Crystal  System  Method  Remark  Average bond length d$_{avg}$ in cation layer 7 counted from the face on the positive side of the polarization [Å]  Average bond length d$_{avg}$ in cation layer 8 counted from the face on the positive side of the polarization [Å]
unsupported 8-cation-layer (011) slab cleaved from ferroelectric o-ZrO$_2$ (Pca21)  polarization along c, NH substituted for O on both surfaces, 3 per surface per 38 Å² cell  r²SCAN+rVV10  not checked against measurements; it may have no barrier to the lower form; only metastable  2.173  2.152
unsupported 8-cation-layer (001) slab cleaved from ferroelectric o-Hf$_{0.5}$Zr$_{0.5}$O$_2$ (Pca21)  c is the polar axis, cation planes alternate between Hf and Zr, equilibrium in-plane lattice, areas of the original cut, nothing adsorbed, face names follow the as-cut polarization  r²SCAN+rVV10  not checked against measurements; the film left that phase as it relaxed, and what it became depends on the search  2.112  2.070
unsupported 8-cation-layer (101) slab cleaved from ferroelectric o-HfO$_2$ (Pca21)  polar axis c, with 1 × (O²⁻ added on the positive face and O²⁻ taken off on the negative face) per 36 Å² cell  r²SCAN+rVV10  not checked against measurements  2.112  2.032